{"formula": "Cu6SnGe", "sg": "Pmm2", "case": "ε_[001] = +3%, uniaxial", "xc": "PBE", "DOS within ~0.2 eV of E_F [states/eV per atom]": 0.293, "longitudinal stress in uniaxial tension (+) or compression (−) [GPa]": 1.946}